Calculated properties

At the PBEsol ΔSCF on HSE06 geometries level, a Hf atom (bonded to 6 O at 2.02 to 2.54 Å; 2.1 Å from the defect's centre; 4.7 Å into the amorphous HfO2 from the interface) at an O vacancy (charge +1; spin moment 1 μB; 3.1 Å into the amorphous HfO2 from the interface) in a stack of amorphous HfO2 on amorphous Al2O3 (remark: atoms' shifts narrowly missed their lab check; one small model of the interface; includes a move of the unpaired electrons, which photoemission may not show; the frozen core made Hf's shifts 21% too large in test molecules) shows a Hf 4f chemical shift due to final-state effects, relative to the same atom in the defect-free system of -0.28 eV.